We ran GGA-PBEsol on a neutral Ge-site vacancy (next to 1 Ge and 3 Sn) in GeSn [P3̄m1, No. 164] (supercell of 32 atoms, under germanium-rich conditions) and found that its formation energy is 1.49 eV. When a neutral O-site vacancy (site 2 of 2) in GaInO₆Sc₂ [R3, No. 146] (40-atom supercell, referenced to the pure elements) is calculated with SevenNet-0 (machine-learned potential), the formation energy is 4.38 eV. When a neutral O interstitial in rock-salt TiN [Fm-3m] (32-atom cell, N-rich) is calculated with RPBE (remark: doubtful: it includes the strain energy of another functional's geometry), the formation energy is 2.91 eV. We ran GGA-PBEsol on a neutral O-site vacancy (next to 1 Nb) in Pb₂ScNbO₆ (PSN) [Amm2, No. 38] (30-atom supercell, referenced to the pure elements) and found that its formation energy is 5.11 eV. When a neutral B interstitial in Hf4Al2CN [P-3m1] (32-atom cell, from the pure elements) is calculated with PET-OMAD-S (machine-learned potential), the formation energy is 0.07 eV. We ran PET-OMat-S (machine-learned potential) on a neutral Zn-site vacancy (3-fold site) in BrPZn₂ [R3m, No. 160] (28-atom supercell, referenced to the pure elements) and found that its formation energy is 2.81 eV. We ran GGA-PBE on a neutral Ni-site vacancy in L12 NiPt₃ [Pm3̄m, No. 221] (supercell of 32 atoms, under platinum-rich conditions) and found that its formation energy is 0.61 eV. We ran PET-MAD-S 1.6 (machine-learned potential) on a neutral Ge interstitial in Ge (germanium) [R3̄m, No. 166] (in-plane strain: +2% biaxial, plane: (111), cell size: 32 atoms, μi = μi(pure element)) and found that its formation energy is 3.31 eV.